{"formula": "Sn2ZrS6", "case": "two-dimensional (2D) nanosheet", "xc": "MS0", "E_form [eV per atom]": -0.80}
{"formula": "Ga5AlB2N8", "sg": "P3m1", "case": "at 6 GPa", "xc": "DFT-HSE06", "dilatation ΔV/V [%]": -2.538}
{"formula": "O2BrF", "sg": "Cc", "case": "pressure: 1 GPa", "xc": "HSE06+D3", "computed band gap [eV]": 4.40}
{"formula": "In3Ga4PAs6", "sg": "R3m", "xc": "PET-OMat-S (machine-learned potential)", "elastic constant C44 [GPa]": 27.45, "ν (Hill average)": 0.264, "empirical-model Hv [GPa]": 4.583, "longitudinal sound speed in the polycrystalline material [km/s]": 4.324, "aggregate shear-wave velocity VS [km/s]": 2.450, "θD from the mean sound velocity [K]": 274.2}
{"formula": "MgCu2-type YNi2", "xc": "DFT-PBEsol", "DOS near EF (about ±0.2 eV) [states/eV per atom]": 0.490}
{"formula": "AsCl3", "sg": "R-3", "case": "at 6 GPa", "xc": "N12", "computed lowest direct band-gap energy E_dir [eV]": 3.515}
{"formula": "KRbLiHgF6", "sg": "I-4m2", "xc": "SevenNet-0 (machine-learned potential)", "volume per atom [Å³ per atom]": 15.8}
{"formula": "Pd2Sn", "sg": "Cmc21", "xc": "DFT-PBEsol", "volume per atom [Å³ per atom]": 16.8}
{"formula": "PtAl4Si", "sg": "P4/mmm", "xc": "DFT-PBEsol", "volume per atom [Å³ per atom]": 17.3}
{"formula": "PdSnS", "sg": "Pca21", "xc": "LAK", "remark": "doubtful", "electron effective mass [mₑ]": 0.18}
{"formula": "CaNiPH", "sg": "P63mc", "xc": "MACE-MPA-0 (machine-learned potential)", "volume per atom [Å³ per atom]": 15.0}
{"formula": "SnZrO3", "sg": "Amm2", "xc": "LMBJ", "electron effective mass [mₑ]": 0.42}
{"formula": "PN2Cl5", "sg": "P1", "xc": "rev-vdW-DF2", "remark": "doubtful", "electron effective mass [mₑ]": 2.89}
{"formula": "Hf2FeSi2", "sg": "C2/m", "xc": "DFT-PBEsol", "DOS near EF (about ±0.2 eV) [states/eV per atom]": 0.502}
{"formula": "CaZrN2", "sg": "R-3m", "xc": "AM05", "volume per atom [Å³ per atom]": 13.0}
{"formula": "LiSbO2", "sg": "P4/nmm", "xc": "DFT (LDA)", "absorption edge at α = 10 μm⁻¹ [eV]": 1.244, "R(589 nm) [%]": 21.68, "index of refraction at 589 nm": 2.601, "589 nm extinction coefficient": 0.563, "index of refraction at 193 nm": 1.504, "193 nm extinction coefficient": 1.370}
{"formula": "Ta2Mo5Co", "sg": "Pmmm", "xc": "DFT-r2SCAN", "density ρ [g cm⁻³]": 11.96, "average nearest-neighbor distance [angstrom]": 2.688, "length of lattice vector a [angstrom]": 3.185, "cell parameter along the b axis [angstrom]": 4.444, "length of lattice vector c [angstrom]": 8.837, "⟨d⟩ from the Ta site to its 14 NNs [angstrom]": 2.910}
{"formula": "pyrite-type ruthenia", "xc": "DFT-PBEsol", "bulk elastic modulus [GPa]": 314, "expt.": "bulk modulus = 399 GPa (cubic Pa-3)"}
{"formula": "WSe3 (tungsten triselenide)", "sg": "C2/m", "xc": "PET-MAD-S 1.6 (machine-learned potential)", "remark": "doubtful", "volume per atom [Å³ per atom]": 23.0}
{"formula": "Ca2Ni4AgBi3", "sg": "P-4m2", "xc": "HISS", "volume per atom [Å³ per atom]": 20.4}
{"formula": "Ni6BBi2", "sg": "Fm-3m", "xc": "PET-OMat-S (machine-learned potential)", "volume per atom [Å³ per atom]": 13.3}
{"formula": "ThSi2-type YSi2", "sg": "I41/amd", "xc": "r2SCAN-L", "remark": "doubtful: it includes the strain energy of another functional's geometry", "E_form [eV per atom]": -0.50}
{"formula": "NiFe8Pt3", "sg": "P2/m", "xc": "HISS", "net spin moment [μB per atom]": 2.29}
{"formula": "SrPtO3", "sg": "Cmcm", "xc": "SCAN+rVV10", "E_form [eV per atom]": -1.87}